First-principles data

1. Cu18In9Ga8CmO36 (space group P-3m1, no. 164): r²SCAN formation energy from the elements -1.41 eV/atom
2. TiFeOs2Al2 (space group Cmmm): r²SCAN density 10.94 g/cm³, energy relative to the most stable decomposition products 115 meV atom⁻¹, cohesive energy per atom 5.93 eV/atom, electronic DOS g(EF) 0.49 per eV per atom
3. Rh2Os3Ni3Ta4 (space group Pm, no. 6): r²SCAN cell volume per atom 14.2 Å3/atom
4. KGaS2 (potassium thiogallate) (space group I-42d, no. 122), face: (0 0 1): r²SCAN+rVV10 proportion of the equilibrium crystal habit covered by {001} faces 0.0 %
5. Zn5Sr4Na2Si5 (space group R3m, no. 160): r²SCAN+rVV10 shear modulus G 38 GPa, modulus of elasticity in tension 87 GPa
6. Zn3Mg2CuLi4Rb5TeS9 (space group Imm2, no. 44): r²SCAN+rVV10 calculated bandgap energy 1.42 eV
7. LiNi2AlO6 (space group C2/m): r²SCAN+U+rVV10 calculated minimum direct energy gap 2.10 eV
8. TiScN2 (space group Fd-3m, no. 227), element: H: the filling of voids (a learned potential's choice of filling) hydrogen atoms accommodated per host formula unit 2